Simulation summary

In2Te2S (Cc) | perturbation theory (r²SCAN) | AMSET input high-frequency relative permittivity 7.5